First-principles data

HSE06 on r2SCAN geometries predicts that an H atom (neighbours Ga at 1.76 Å (which has 2 O), In at 2.00 Å (5 O), In at 2.35 Å (5 O); nearest O at 2.55 and 2.72 Å) at an O vacancy holding one H (charge 0; as H on metal; the missing O was bonded to 2 In and 1 Ga; nearest metals Ga at 1.9 Å, In at 2.0 Å, In at 2.3 Å, Ga at 3.3 Å and Zn at 3.4 Å) in non-crystalline In–Ga–Zn oxide with [In]:[Ga]:[Zn] = 3:2:1 (remark: a learned potential made the glass; it may ionize in a larger cell; this form is never the stable one in HSE06) has a s-like net spin within the atom's PAW radius of 0.020 electrons.